Computed values

According to r2SCAN meta-GGA, a neutral Br monovacancy (site 2 of 2) in Br12 Ni1 Sc7 [R-3, rhombohedral] (40-atom host supercell) has a maximum site-projected spin moment of 0.717 μ_B. At the MS0 level, Cr1 In2 O8 Te1 [Cmmm, orthorhombic] shows a maximum site-projected spin moment of 2.029 μ_B. At the vdW-DF-cx+U level, Cl2 Ni1 [P6₃mc, hexagonal] shows a maximum site-projected spin moment of 1.658 μ_B. In experiments on Cl2 Ni1 (CdCl2 type, R-3m), the ordered moment is 2.11 μB (for Ni). According to r²SCAN+rVV10, the (001) surface of CoNi [Pnma] (9.9 Å film) has a maximum site-projected spin moment of 2.159 μ_B. According to HSE12s, the (001) surface of Ce1 F1 S1 [P4/nmm, tetragonal] (13.8 Å thick) (remark: doubtful: the cells may be in different spin or electronic states, so their differences needn't come from the stated change) has a maximum site-projected spin moment of 0.962 μ_B. At the PBEsol+SOC level, MnS6F2 [C2/m] (remark: not the ground state) shows a maximum site-projected spin moment of 4.484 μ_B and a max. abs. orbital moment on a single atom of 0.001 μ_B. According to GGA-PBEsol, Cs2 Mn3 Te4 [Ibam, orthorhombic] (remark: not the ground state; doubtful: it relaxed to a cell whose proportions differ from the given one's by over 8%) has a maximum site-projected spin moment of 4.387 μ_B. According to HSE06 hybrid DFT, the (001) surface of KMnCl3 [P21/m] (8.0 Å film) (remark: not the ground state) has a maximum site-projected spin moment of 4.497 μ_B.